Computed values

Calculations on an isolated slab with 6 metal-atom layers built from bulk ferroelectric Pca21 ZrO2 in the (010) orientation (2×1 surface cell, polar axis c, bare, 2 Y on the Zr sublattice and 1 O vacancy per 54 Å² cell, defects in the middle layers) with LDA on r2SCAN+rVV10 geometries (remark: not checked against measurements; the doped film is only metastable; includes a rearrangement of a face) yield a solution energy (taking up bixbyite Y2O3 and giving off monoclinic ZrO2) of -0.231 eV per Y and a magnitude of the change on doping in the vacuum-level step of 0.09 eV.

With PBEsol on r2SCAN+rVV10 geometries, we obtain for an isolated slab with 6 metal-atom layers built from bulk ferroelectric Pca21 Hf0.5Zr0.5O2 in the (111) orientation (polarization along c, alternating Hf and Zr planes, 1×2 surface cell, 2 × (OH⁻ on +P, H⁺ on −P), 2 Y on Hf sites and 1 O vacancy per 91 Å² cell, dopants mid-film) (remark: not checked against measurements) a solution energy (taking up bixbyite Y2O3 and giving off monoclinic HfO2) of 0.576 eV per Y.